First-principles data

La₂Si₂O₇ in the amorphous state, reaction La-O + H2S → La-SH + H-O of one molecule with one La-O bond, at one 2.64 Å bond picked for a low transition state and for a low product, with the attacked La bonded to 9 O, and the leaving O to 3 La at angles of 95° and 138° to the bond, with the molecule beside it, before it reacts
functional: r2SCAN+rVV10
remark: a learned potential made the glass; other bonds change too
separation between the La under attack and the departing O: 2.62 angstrom
distance of the molecule's sulfur atom from the attacked lanthanum atom: 3.58 angstrom
distance between the S of the molecule and the transferred H: 1.37 angstrom
d(O_leaving–H_transferred): 4.03 angstrom